## η-Cu2Ti4O, substitutional phosphorus impurity at the oxygen site, site fraction 1/4
GGA-PBEsol results
density of states within about 0.4 eV of the Fermi level: 0.959 states/eV per atom
spin polarisation near the Fermi level: -2.24 %
net spin moment of the cell: 2.815 μB
largest spin moment on one atom: 0.160 μB

## VO, (11-20)-oriented slab, approximately 9 Å thick, with Se on the outermost O sites
DFT-LDA results
work function: 4.41 eV

## Zr4BN3 (Pm-3m), neutral N vacancy, 32-atom cell
r2SCAN meta-GGA results
mean outward shift of the defect site's first shell of neighbours: 0.088 Å
largest shift of a host atom: 0.094 Å

## triclinic Sn2CuAu (P1, triclinic), substitutional gallium impurity at the tin site (site 3 of 6), site fraction 1/12
r2SCAN meta-GGA results
density of states within about 0.4 eV of the Fermi level: 0.336 states/eV per atom

## tetragonal Pd2YSi2 (I4/mmm, tetragonal), substitutional platinum impurity at the palladium site, dopant: Pt, 5.56%
r2SCAN meta-GGA results
density of states within about 0.4 eV of the Fermi level: 0.456 states/eV per atom

## PdPbF6 (R-3m)
GW (G0W0 from HSE06) results
calculated band gap: 5.30 eV

## tetragonal Rh2FeS4 (I41/amd, tetragonal), neutral rhodium monovacancy, 28-atom supercell, referenced to the pure elements
GGA-PBEsol results
formation energy: 1.80 eV

## cubic BaSi2, substitutional cadmium impurity at the silicon site, dopant: Cd, 6.25%
HSE06 hybrid DFT results
calculated gap between filled and empty levels: 0.172 eV